Computed values

[PBE+U] MnPtSe2S2, sheet (remark: doubtful: it includes the strain energy of another functional's geometry): enthalpy of mixing from the two-dimensional end members MnPtS4 and MnPtSe4 of the same structure type = 1.670 meV/atom
[MACE-MPA-0 (machine-learned potential)] MnPtSe3S, nanosheet: enthalpy of mixing from the two-dimensional end members MnPtS4 and MnPtSe4 of the same structure type = -4.813 meV/atom
[WC] MnPtSeS3, sheet (remark: doubtful: it includes the strain energy of another functional's geometry): enthalpy of mixing from the two-dimensional end members MnPtS4 and MnPtSe4 of the same structure type = 2.822 meV/atom